| formula | symmetry | case | experiment | theory | result |
|---|---|---|---|---|---|
| AlInO3 | R32, No. 155 | neutral Al antisite on the In site (Al_In), 40 atoms per supercell, pure elements as reference | - | MACE-MPA-0+D3(BJ) (machine-learned potential) | energy of formation -3.33 eV |
| CoAl2 (001) | I4/mmm, No. 139 | film thickness 12.4 Å | - | PBE | D(E) averaged from about 0.2 eV below to about 0.2 eV above EF 0.782 states/eV per atom |
| MgZn2O3 (010) | Imm2, No. 44 | film thickness 14.5 Å | - | PBEsol | ionization potential 6.19 eV |
| Li4CaMgSi2 (11-20) | R3m, No. 160 | film thickness 4.5 Å | - | PBEsol | electron affinity 2.91 eV |
| HfSn3S8 | R-3m, No. 166 | - | - | PBEsol | calculated maximum gap around the Fermi energy 0.672 eV; calculated energy of the lowest unoccupied state relative to the highest occupied state 0.672 eV |
| ReSTe | I-4m2, No. 119 | neutral F interstitial (F_i), 24-site supercell | - | PBE | max. displacement of host atoms 0.034 Å |
| ZnGa2Te4 | C2, No. 5 | - | ZnGa2Te4 (defect chalcopyrite, I-4): density 5.67 g/cm³ (structure assignment uncertain) | PBEsol | lattice parameter a 8.388 Å; lattice constant b 11.77 Å; c lattice constant 5.937 Å; calculated density 5.730 g cm⁻³; ⟨dNN⟩ 2.635 Å; average distance between Ga and its 4 nearest neighbours 2.636 Å |
| Al2GaB3P6 | Cm, No. 8 | - | - | PET-MAD-S 1.6+D3(BJ) (machine-learned potential) | formation energy from the elements -0.28 eV atom⁻¹ |